Simulation summary

Within r2SCAN+rVV10, Sc2CaTe4 (P2/m) is found to have an E_form of -1.56 eV atom⁻¹.

Cu5V2O10 (P21/c) was studied in r2SCAN+U+rVV10, where its E_form equals -1.43 eV atom⁻¹.

Zn2SeS (P-4m2) was studied in HSE06+D3, where its theoretical VBM–CBM gap equals 2.85 eV.

Within r2SCAN, SrTi(BO3)2 (R-3) is found to have a B_0 of 120 GPa.

Within HSE06, Al2Mg2BaN4 (Cm) is found to have a theoretical VBM–CBM gap of 3.34 eV.

The (100) facet of cubic perovskite potassium trichlorostannate was studied in r2SCAN+rVV10 (remark: perhaps lowered by a distortion), where its surface energy per unit area equals 0.02 J/m2.

Within HSE06, ZnCuAgGeTe4 (I-4) is found to have a theoretical VBM–CBM gap of 0.95 eV.

The (110) facet of Mo2TaO6 (P4_2/mnm) was studied in r2SCAN, where its VBM depth below vacuum equals 5.30 eV.

Within r2SCAN, Ga4Co5Fe (P4/mmm) is found to have a total magnetic moment per atom of 0.50 μB per atom.

Sn2Pr (Cmmm) was studied in r2SCAN+rVV10, where its B_0 equals 59 GPa.

Within the RPA on formation and cohesion (on r2SCAN's orbitals), In5La (Immm) (remark: from fcc In) is found to have a ΔE_f^RPA of -0.332 eV atom⁻¹.

Within r2SCAN+U, the (100) facet of Ti3CaO7 (Pnma) is found to have a VBM depth below vacuum of 5.28 eV.